Computed values

## Cs2Li2Cu2Te3 in I-4m2
HSE06+D3 results
calculated minimum direct energy gap: 1.79 eV
calculated band gap including spin-orbit coupling: 1.51 eV
density: 5.58 g cm⁻³
formation energy ΔEcp relative to the most competing phases: 62 meV atom⁻¹

## LaNiGa3 in Cmmm
r²SCAN results
mean atomic volume: 19.8 Å^3/atom

## SrPd4B in P6/mmm, (11-22) surface
r²SCAN results
WF: 3.68 eV

## NaLiMg4GaAlTe8 in P-42m
r2SCAN+rVV10 results
magnetic moment per atom: 0.00 μB per atom

## CsRb11(OCN)12 in C2
r2SCANh results
density: 2.97 g cm⁻³
formation energy ΔEcp relative to the most competing phases: 38 meV atom⁻¹

## intermetallic Ti3CuBi in P4/nmm
r²SCAN results
enthalpy of formation: -0.16 eV atom⁻¹

## CaTh(PO4)2 (calcium thorium phosphate) in Pnma
r²SCAN results
magnetic moment per atom: 0.00 μB per atom

## MgFeRu3Os2Al2Si7 in P-1
r2SCAN+rVV10 results
B0: 202 GPa